Within LDA, Zr2Ti4MoN7 (P-1) is found to have a density of states within about 0.4 eV of the Fermi energy of 0.447 states/eV per atom. Within r²SCAN, Bi_Te (site 1 of 3) in a sheet of V₂Te₃ (x_Bi = 8.33%) (remark: doubtful) is found to have a workfunction of 4.59 eV. In₃Hg₂Ag₃Se₈ (P4̄, No. 81) was studied in r2SCAN+D4, where its enthalpy of formation equals -0.45 eV per atom. Within r2SCAN+D3(BJ)-ATM, neutral V_In (next to 9 Ag and 3 In) in In₄Ag₅ (P1̄, No. 2) (in the indium-rich limit, using a cell of 36 atoms) (remark: doubtful: it includes the strain energy of another functional's geometry) is found to have a formation energy E_f of 0.68 eV. Within GGA-PBEsol, Mn_Pb in pyrite-type plumbic oxide (Pa3̄, No. 205) (1 out of 8) is found to have a net spin magnetization integrated over the cell of 2.969 μB and a max. atomic spin moment m_s of 2.497 μB. Within r2SCAN+D3(BJ), O_S (next to 1 Nb and 2 Ta) in WNb₂TaS₈ (Pmm2, No. 25) (1 out of 16) is found to have a length of lattice vector a of 3.267 angstrom, a b of 12.27 angstrom, a lattice parameter c of 5.666 angstrom, an average distance from the dopant site to its 3 nearest neighbors of 2.064 angstrom and a change in average atomic volume of -1.245 %. Neutral V_Te (site 1 of 2) in GaLa₅Te₈ (I4̄, No. 82) (28-atom supercell, referenced to the pure elements) was studied in r²SCAN, where its formation energy E_f equals 3.28 eV. Within HSE, neutral V_Se in Bi₂MnSe₄ (I4₁/amd, No. 141) (supercell of 28 atoms) is found to have a net spin magnetization integrated over the cell of 0.000 μB and a max. atomic spin moment m_s of 4.520 μB. Within GGA-PBEsol, Al_Fe (site 2 of 2) in GaFe₆Mn (P6̄m2, No. 187) (1 out of 18) (remark: doubtful) is found to have a density of states within about 0.4 eV of the Fermi energy of 1.012 states/eV per atom, a spin polarization near E_F of -6.77 %, a net spin magnetization integrated over the cell of 15.52 μB and a max. atomic spin moment m_s of 2.489 μB. Within r2SCAN+SOC, Sn substituting for Ge (4-fold site) in La2AgZn4Ge3 (C222) (1 in 9) is found to have a density of states within about 0.4 eV of the Fermi energy of 0.256 states/eV per atom. Within GGA-PBEsol, Y4GeBiSe2 (P2/m) is found to have a density of states within about 0.4 eV of the Fermi energy of 0.286 states/eV per atom. Cd_Sb in BiSc₄Sb₂ (I4̄2d, No. 122) (1 out of 8) was studied in HSE (remark: doubtful: it includes the strain energy of another functional's geometry), where its substitutional energy equals 2.06 eV. The (110) surface of CrMnCoSi (F-43m) (4.0 Å film) was studied in r²SCAN, where its net magnetic moment μ equals 2.22 μ_B/atom. Within r²SCAN, the antifluorite dimagnesium germanide(111) surface (Fm3̄m, No. 225) (3.7 Å thick film) is found to have a surface formation energy of 0.70 J/m^2. Within LDA, neutral Ga_In (site 1 of 4) in Ga₄In₄Se₅Te₃ (Pm, No. 6) (32-atom supercell, referenced to the pure elements) (remark: doubtful: it includes the strain energy of another functional's geometry) is found to have a formation energy E_f of -0.03 eV. BiSnIn (I4mm, No. 107) was studied in GGA-PBEsol, where its density of states within about 0.2 eV of the Fermi energy equals 0.541 states/eV per atom and its avg. Fermi velocity v_F equals 10.19 10⁵ m/s. Within HISS, ordered Si₀.₅Sn₀.₅ (Fmmm, No. 69) is found to have a density of states within about 0.4 eV of the Fermi energy of 0.025 states/eV per atom. Within HSE, Pt₃MgO₆ (Cmmm, No. 65) is found to have a computed widest DOS gap near the Fermi level E_F of 1.408 eV and a computed occupied-unoccupied gap of 1.408 eV. Within r²SCAN, neutral V_Pd (next to 8 Pd and 4 Sr) in Pd₆TiSr (P4/mmm, No. 123) (supercell of 32 atoms) is found to have a density of states within about 0.4 eV of the Fermi energy of 0.520 states/eV per atom. Within OFR2, Ni₇Pd₃Fe₂ (Cmmm, No. 65) is found to have a net magnetic moment μ of 0.98 μ_B/atom. FeZn₅Hg₃Se₉ (P31m, No. 157) (intermediate pair configuration) was studied in GGA-PBEsol (remark: doubtful: the moment doesn't fit the electron count, so bands are partly filled on this k-mesh), where its net spin magnetization integrated over the cell equals 8.222 μB and its max. atomic spin moment m_s equals 3.237 μB. the NiCo(010) surface (Pnma, No. 62) (7.9 Å thick film) was studied in HSE03 (remark: doubtful: it includes the strain energy of another functional's geometry), where its surface formation energy equals 1.53 J/m^2. A neutral Sb vacancy (8-fold site) in LaCoSb2 (P4/nmm) (32-atom cell) was studied in r²SCAN, where its mean radial displacement of the defect's first coordination shell (positive outward) equals -0.010 angstrom and its largest displacement magnitude among host-lattice atoms equals 0.042 angstrom. Within HSE12s, neutral Nb_Ta in Mn₃Nb₂Ta (P4/mmm, No. 123) (supercell of 24 atoms) is found to have a density of states within about 0.4 eV of the Fermi energy of 0.263 states/eV per atom. Within PET-OMat-S (machine-learned potential), the (101) surface of CaNi4Si2 (I4/mcm) (5.1 Å film) (remark: doubtful: the cells may differ in a second way, such as a distortion that only some of them made, so their differences needn't come from the stated change) is found to have a surface formation energy of 1.32 J/m^2. Within r²SCAN, AlAu₅Ca (I4̄m2, No. 119) is found to have a density of states within about 0.4 eV of the Fermi energy of 0.317 states/eV per atom. the Sr₄Sb₂O(100) surface (I4mm, No. 107) (12.3 Å thick film) was studied in r²SCAN, where its computed energy gap equals 0.00 eV. Within HSE, the (110) surface of GdPdBi (F-43m) (11.8 Å film) is found to have a density of states within about 0.2 eV of the Fermi energy of 0.078 states/eV per atom, a spin polarization near E_F of 47.17 % and a max. atomic spin moment m_s of 7.096 μB. Br substituting for Fe (site 1 of 2) in FeSi2 (Cmce) (4.17% Br) was studied in r²SCAN, where its net spin magnetization integrated over the cell equals 1 μB and its max. atomic spin moment m_s equals 0.262 μB. A film with its surfaces parallel to the (110) planes of InZnBa₂ (thickness ~14 Å, Sr replacing the outermost Ba atoms) was studied in HSE, where its density of states within about 0.2 eV of the Fermi energy equals 0.723 states/eV per atom. A neutral Zr vacancy (next to 3 C and 3 N) in Hf3Zr3C4N2 (P-3m1) (36-atom cell, from the pure elements) was studied in PET-MAD-S 1.6 (machine-learned potential), where its formation energy E_f equals 6.22 eV. Within HSEsol, the MoW₆Ta₅(001) surface (Immm, No. 71) (6.8 Å thick film) is found to have a computed energy gap of 0.00 eV.